Within HSE06@PBE, the (100) surface of BaHCl (P4/nmm) (4.3 Å film) is found to have an electron affinity of 1.13 eV.

trigonal Ga₃AsSb₂ (11-20) (P3m1) (8.5 Å film) was studied in DFT-PBEsol, where its electron affinity equals 4.01 eV.